Q: What does DFT-r2SCAN give for Ca3RhAs2 (space group Pnma)?
A: The resistivity–mean free path product along the worst axis is 388 ×10⁻¹⁶ Ω m².

Q: What does DFT-r2SCAN give for Ga3SbTi12 (space group Pmmm)?
A: The magnetization M is 0.00 μ_B/atom.

Q: What does DFT-r2SCAN give for Pd4Sc3Sn (space group P4/mmm)?
A: The real part of the relative permittivity at 633 nm is -4.0 and the ε″(633 nm) is 9.5.

Task: estimate the DFT-r2SCAN result for AgTi4Zn5 (space group P4/mmm).
Answer: logarithmic volume derivative of the magnetic moment 0.92 and bulk modulus (K) 113 GPa

Task: estimate the DFT-r2SCAN result for In2NbSe6Ta2 (space group R32).
Answer: stiffness matrix element C11 122 GPa, stiffness matrix element C12 30.1 GPa, stiffness matrix element C13 5.9 GPa, stiffness matrix element C33 18.3 GPa, stiffness matrix element C44 13.1 GPa and stiffness matrix element C14 0.2 GPa

Q: What does DFT-r2SCAN give for La5MgS8 (space group I-4)?
A: The bare plasma frequency ω_pl is 1.37 eV, the Fermi-surface rms average of v_F is 2.08 ×10⁵ m/s, the product of resistivity and mean free path is 56.5 ×10⁻¹⁶ Ω m², the minimum plasma energy ħω_p is 1.10 eV, the largest principal plasma frequency is 1.49 eV and the ρλ along the most favorable axis is 51.0 ×10⁻¹⁶ Ω m².

Q: What does r²SCAN+U give for Br3PuRb (space group Pnma)?
A: The E_f is -1.96 eV/atom.

Task: estimate the DFT-r2SCAN result for P4SY5 (space group I4/m).
Answer: elastic shear modulus 65.8 GPa, Young modulus 160 GPa, negative ratio of transverse to axial strain 0.21, calculated density 4.42 g/cm³, bulk modulus (K) 92.4 GPa and universal anisotropic index 0.41

Q: What does DFT-HSE06 give for Ca3TeSe2 (space group P-3m1)?
A: The calculated E_g (direct) is 3.20 eV, the calculated energy gap including spin-orbit interaction is 2.02 eV and the calculated lowest direct bandgap including spin-orbit interaction is 3.13 eV.

Task: estimate the DFT-r2SCAN result for InMg3Rh4 (space group R-3m).
Answer: elastic shear modulus 70.4 GPa, Young modulus 181 GPa, negative ratio of transverse to axial strain 0.28, calculated density 8.18 g/cm³, bulk modulus (K) 140 GPa and universal anisotropic index 0.24

Q: What does DFT-r2SCAN give for BiCMgY2 (space group P4/mmm)?
A: The R(450 nm) is 40 %, the R(550 nm) is 40 %, the R(633 nm) is 38 % and the R(650 nm) is 38 %.

Q: What does r²SCAN+rVV10 give for Ca3MgTe4 (space group Cmmm)?
A: The electron m* (∥ a) is 0.36 m_e, the electron effective mass along c is 0.38 m_e and the electron m* (∥ b) is 0.56 m_e.